Calculated properties

DFT (r2SCAN) gives MgRhBi<sub>2</sub> (P-3m1) an average volume per atom of 24.0 Å3/atom.
DFT (r2SCAN) predicts that LaTiNbO<sub>6</sub> (C2) has an average volume per atom of 13.2 Å3/atom.
DFT (r2SCAN) predicts that TiMn<sub>4</sub>Pd<sub>15</sub> (P4/mmm) has an average volume per atom of 14.8 Å3/atom.
DFT (r2SCAN) predicts that AgAu<sub>5</sub>Si (P4/mmm) has an average volume per atom of 17.6 Å3/atom.
r²SCAN+rVV10 gives LiMgPSe4 (I-4) an average volume per atom of 25.9 Å3/atom.
DFT (r2SCAN) gives MnFeRuSi (F-43m) an average volume per atom of 12.0 Å3/atom.
DFT (r2SCAN) gives RhAl<sub>5</sub> (I4/mcm) an average volume per atom of 16.4 Å3/atom.
DFT (r2SCAN) predicts that SrAu<sub>2</sub>ZnAl (I-4m2) has an average volume per atom of 21.4 Å3/atom.
DFT (r2SCAN) gives Ni2Pd2Cu (Cmmm) an average volume per atom of 12.7 Å3/atom.
r²SCAN+rVV10 predicts that SrMgBi2 (I4/mmm) has an average volume per atom of 31.5 Å3/atom.
DFT (r2SCAN) gives K<sub>2</sub>Cu<sub>2</sub>TeO<sub>6</sub> (C2/m) an average volume per atom of 14.3 Å3/atom.
DFT (r2SCAN) gives SrUS2F (P4/nmm) an average volume per atom of 22.4 Å3/atom.